{"compound": "MnK2I5(100) slab", "space_group": "I4mm, tetragonal", "system": "8.3 Å thick film", "method": "HSE06", "mean distance to the closest neighbouring atom [angstrom]": 2.963, "film thickness (nucleus to nucleus) [angstrom]": 7.334, "shortest interatomic contact [angstrom]": 2.706}
{"compound": "ordered Ga2Se1.5Te1.5(010) slab", "space_group": "Cm, monoclinic", "system": "4.0 Å thick film", "method": "HSE06", "mean distance to the closest neighbouring atom [angstrom]": 2.401, "film thickness (nucleus to nucleus) [angstrom]": 3.664, "shortest interatomic contact [angstrom]": 2.306}
{"compound": "CuAgCa4N2(010) slab", "space_group": "Amm2, orthorhombic", "system": "5.3 Å thick film", "method": "r2SCAN", "mean distance to the closest neighbouring atom [angstrom]": 2.358, "film thickness (nucleus to nucleus) [angstrom]": 3.776, "shortest interatomic contact [angstrom]": 2.209}
{"compound": "CuCeOTe(100) slab", "space_group": "P4/nmm, tetragonal", "system": "4.0 Å thick film", "method": "PBEsol", "mean distance to the closest neighbouring atom [angstrom]": 2.337, "film thickness (nucleus to nucleus) [angstrom]": 3.285, "shortest interatomic contact [angstrom]": 2.221}